Calculated properties

When the gas-phase EI fragmentation pathway ZrF4(C2H4) + e⁻ → ZrF3(C2H4) + F⁺ + 2e⁻ is calculated with B2GP-PLYP-D3(BJ)//ωB97X-D3(BJ) (remark: not checked against measurements), the reaction threshold energy from thermochemistry at 0 K is 23.39 eV.

When the gas-phase ion-pair formation e⁻ + Nb(NtBu)Br3 → Nb(NtBu)Br2⁺ + Br⁻ + e⁻ is calculated with ωB97M-V//ωB97X-D3(BJ) (remark: not checked against measurements), the reaction threshold energy from thermochemistry at 0 K is 8.12 eV.

When electron-impact ion-pair formation from gas-phase W(CO)(N2) producing W(N2)⁻ and CO⁺ is calculated with CCSD(T)//ωB97X-D3(BJ) (remark: not checked against measurements; a ground state's spin is unsure), the reaction threshold energy from thermochemistry at 0 K is 14.13 eV.

When the gas-phase dissociative electron attachment e⁻ + Te(tBu)F → Te(tBu) + F⁻ is calculated with PBE0-D3(BJ)//ωB97X-D3(BJ) (remark: not checked against measurements), the reaction threshold energy from thermochemistry at 0 K is 0.30 eV.

When gas-phase negative ion formation via e⁻ + TaClBr → TaCl + Br⁻ is calculated with PBE0-D3(BJ)//ωB97X-D3(BJ) (remark: not checked against measurements; includes a large, rough spin-orbit shift; a ground state's spin is unsure), the reaction threshold energy from thermochemistry at 0 K is 1.36 eV.

When the gas-phase dissociative electron attachment e⁻ + ZrMeCl2 → ZrMeCl⁻ + Cl is calculated with B2GP-PLYP-D3(BJ)//ωB97X-D3(BJ) (remark: not checked against measurements; spin-contaminated), the reaction threshold energy from thermochemistry at 0 K is 4.43 eV.

We ran PBE0-D3(BJ)//ωB97X-D3(BJ) on the gas-phase dissociative electron attachment e⁻ + FeCp → Fe⁻ + Cp (remark: not checked against measurements; a ground state's spin is unsure) and found that its reaction threshold energy from thermochemistry at 0 K is 2.45 eV.

When the gas-phase EI fragmentation pathway CFCl2Br + e⁻ → CFCl2 + Br⁺ + 2e⁻ is calculated with B2GP-PLYP-D3(BJ)//ωB97X-D3(BJ) (remark: this method's mean absolute error is over its lab check's limit), the reaction threshold energy from thermochemistry at 0 K is 14.11 eV.

We ran ωB97M-V//ωB97X-D3(BJ) on electron-impact ion-pair formation from gas-phase RhCl(CO) producing RhCl⁻ and CO⁺ (remark: not checked against measurements; a ground state's spin is unsure; spin-contaminated) and found that its reaction threshold energy from thermochemistry at 0 K is 14.40 eV.

We ran CCSD(T)//ωB97X-D3(BJ) on the gas-phase dissociative ionization e⁻ + SiH(NMe2) → SiH + NMe2⁺ + 2 e⁻ (remark: not checked against measurements; a ground state's spin is unsure; the ion is taken intact, though it has a lower isomer) and found that its reaction threshold energy from thermochemistry at 0 K is 13.06 eV.

When the gas-phase dissociative electron attachment e⁻ + Cu(OEt) → Cu⁻ + OEt is calculated with ωB97M-V//ωB97X-D3(BJ) (remark: not checked against measurements; a structure keeps a stray imaginary mode), the reaction threshold energy from thermochemistry at 0 K is 1.39 eV.

When gas-phase negative ion formation via e⁻ + MnO3 → MnO2 + O⁻ is calculated with r2SCAN-D4//ωB97X-D3(BJ) (remark: not checked against measurements; the double hybrid and the other functionals disagree), the reaction threshold energy from thermochemistry at 0 K is 2.99 eV.

We ran PBE0-D3(BJ)//ωB97X-D3(BJ) on the gas-phase dissociative electron attachment e⁻ + SiCl(NMe2)3 → SiCl(NMe2)2 + NMe2⁻ (remark: not checked against measurements) and found that its reaction threshold energy from thermochemistry at 0 K is 3.58 eV.

We ran r2SCAN-D4//ωB97X-D3(BJ) on the gas-phase dissociative ionization e⁻ + CHFClBr → CFClBr⁺ + H + 2 e⁻ and found that its reaction threshold energy from thermochemistry at 0 K is 11.98 eV.

When the ionizing electron collision that splits a free HfO molecule to give O + Hf⁺ + 2e is calculated with CCSD(T)//ωB97X-D3(BJ) (remark: not checked against measurements; includes a large, rough spin-orbit shift; an atom's spin-orbit lowering may be too small), the reaction threshold energy from thermochemistry at 0 K is 14.87 eV.

We ran ωB97M-V//ωB97X-D3(BJ) on the gas-phase EI fragmentation pathway TiH2F + e⁻ → TiH2 + F⁺ + 2e⁻ (remark: not checked against measurements; an electronic state is unsure) and found that its reaction threshold energy from thermochemistry at 0 K is 23.68 eV.